| Compound | Symmetry | Method | Density of states within about 0.4 eV of the Fermi energy [states/eV per atom] |
|---|---|---|---|
| Nb5Se4 | I4/m | GFN1-xTB (tight binding) | 1.438 |